Simulation summary

## ScAl3N4 [Amm2]
r²SCAN results
shear modulus: 88 GPa
Young's modulus: 229 GPa

## In5 Pt11 [P2/m, #10]
r²SCAN results
shear modulus: 65 GPa
Young's modulus: 176 GPa

## Al1 Si1 Ti1 [Cmcm, #63]
r²SCAN results
shear modulus: 99 GPa
Young's modulus: 236 GPa

## Ge1 P4 Si1 Zn2 [I-4, #82]
r²SCAN results
shear modulus: 57 GPa
Young's modulus: 142 GPa

## CuVP2S6 [P1]
r²SCAN+rVV10 results
shear modulus: 22 GPa
Young's modulus: 54 GPa

## BaSn2Br6 [P-31m]
r²SCAN results
shear modulus: 6 GPa
Young's modulus: 16 GPa

## Cd1 Na1 O2 Rb1 [C2/m, #12]
r²SCAN results
shear modulus: 21 GPa
Young's modulus: 53 GPa

## 2H-molybdenum diselenide [P6_3/mmc, #194]
r²SCAN+rVV10 results
shear modulus: 27 GPa
Young's modulus: 68 GPa

## As1 Ga1 Sc2 [Cmcm, #63]
r²SCAN results
shear modulus: 53 GPa
Young's modulus: 132 GPa

## Ti1 V2 [I4/mmm, #139]
r²SCAN results
shear modulus: 53 GPa
Young's modulus: 138 GPa

## Fe1 Ge1 Sc1 [P-62m, #189]
r²SCAN results
shear modulus: 73 GPa
Young's modulus: 181 GPa

## Al1 K2 Na1 P2 [Ibam, #72]
r²SCAN results
shear modulus: 18 GPa
Young's modulus: 45 GPa

## Nb1 Ni12 Sb3 [P4/mmm, #123]
r²SCAN results
shear modulus: 78 GPa
Young's modulus: 205 GPa

## O6 Sb1 Sc1 Sr2 [P2_1/c, #14]
r²SCAN results
shear modulus: 88 GPa
Young's modulus: 224 GPa

## F11 Li4 O1 V3 [P1, #1]
r²SCAN+U results
shear modulus: 36 GPa
Young's modulus: 91 GPa

## K2 Mn1 O3 [Cmcm, #63]
r²SCAN+U results
shear modulus: 26 GPa
Young's modulus: 67 GPa

## Ti3Al5 [Pmmm]
r²SCAN results
shear modulus: 87 GPa
Young's modulus: 210 GPa

## vanadium dihydride (VH2) [I4/mmm, #139]
r²SCAN results
shear modulus: 65 GPa
Young's modulus: 166 GPa

## C4 Rh1 Sc3 [C2/m, #12]
r²SCAN results
shear modulus: 126 GPa
Young's modulus: 309 GPa

## Al6 Co1 Fe5 [P2/m, #10]
r²SCAN results
shear modulus: 76 GPa
Young's modulus: 187 GPa

## lithium calcium borate (LiCaBO3) [Pbca, #61]
r²SCAN results
shear modulus: 49 GPa
Young's modulus: 124 GPa

## Cr3 N1 Pd1 [P-4m2, #115]
r²SCAN results
shear modulus: 81 GPa
Young's modulus: 205 GPa

## Fe4 Sc1 Zr1 [F-43m, #216]
r²SCAN results
shear modulus: 81 GPa
Young's modulus: 202 GPa

## Mg2Al2Se4S [P-3m1]
r²SCAN results
shear modulus: 18 GPa
Young's modulus: 44 GPa

## Ba3 O7 Ru2 [I4/mmm, #139]
r²SCAN results
shear modulus: 68 GPa
Young's modulus: 175 GPa

## paraelectric lithium niobate
r²SCAN results
shear modulus: 103 GPa
Young's modulus: 253 GPa
experiment: LiNbO3 (R3c): shear modulus 68 GPa, Young's modulus 170 GPa

## As2 La1 Ni1 [I-4m2, #119]
r²SCAN results
shear modulus: 60 GPa
Young's modulus: 149 GPa

## Nb3Tc2 [I4/mmm]
r²SCAN+rVV10 results
shear modulus: 109 GPa
Young's modulus: 284 GPa

## Al2 Si1 Te1 [I-42d, #122]
r²SCAN+rVV10 results
shear modulus: 33 GPa
Young's modulus: 83 GPa

## Ni5 O6 [C2/m, #12]
r²SCAN results
shear modulus: 86 GPa
Young's modulus: 220 GPa

## Zr2NiAl3 [R-3m]
r²SCAN results
shear modulus: 95 GPa
Young's modulus: 230 GPa

## Hg1 Li1 P1 S4 [I-4, #82]
r²SCAN results
shear modulus: 11 GPa
Young's modulus: 29 GPa